crystal	space group	case	theory	result
PtS (platinum monosulfide)	P42/m, #84	+0.75% biaxial strain in the (001) plane	GFN1-xTB (tight binding)	energy relative to the unstrained cell 0.898 meV/atom; mean in-plane stress, positive in tension 1.054 GPa
Cu2MgSiO4	C2/m, #12	-	DFT (r2SCAN)	electron effective mass 0.54 m_e
NiCuSb2	P-3m1, #164	-	DFT (PBEsol)	density of states within about 0.2 eV of the Fermi level 0.387 states/eV per atom; mean Fermi velocity 7.298 10⁵ m/s
YScN2	Cmmm, #65	-	MS0	calculated smallest direct gap 0.683 eV